Calculated properties

bare W(110), reaction MoCl5 → MoCl5* (between the inhibitors) at a full inhibitor layer of ethanol (bound by EtOH → C2H5O* + ½ H2; 6.7 per nm²), 1.48 nm² cell; r2SCAN+rVV10 (remark: not checked against measurements; the inhibitors move aside, over an unknown barrier); reaction energy (from the separated reactants to the adsorbed products): -1.90 eV
amorphous Si3N4 film surface with NH2 and NH site densities of 4.3 and 4.3 nm⁻², respectively, benzenethiol adsorbed, slab cell with a surface area of 1.16 nm²; HSE06-D3(BJ)//r2SCAN+rVV10 (remark: not checked against measurements; one patch of a glass that a learned potential made; the slab has a lower form); molecular adsorption energy (negative if bound): -0.97 eV
gaseous Ni(CO)3(NMe3)⁺, doublet, cation of: tricarbonyl(trimethylamine)nickel; ωB97X-D3(BJ); Hirshfeld charge on the Ni atom: 0.12 e; Hirshfeld charge on each carbonyl ligand: 0.16 e; Hirshfeld charge on the trimethylamine ligand: 0.37 e; Hirshfeld spin population on the Ni atom: 0.90; Hirshfeld spin population on each carbonyl ligand: 0.01; Hirshfeld spin population on the trimethylamine ligand: 0.05
NH3 adsorbed on amorphous HfO2 with 6.7 F per nm², adsorbed without dissociation, 0.84/nm²; ωB97M-V//r2SCAN+rVV10 (remark: not checked against measurements; one small patch, and a learned potential made the glass; the surface is metastable, as it has a lower form; a bond of the surface opens); adsorption energy (negative if bound): -1.58 eV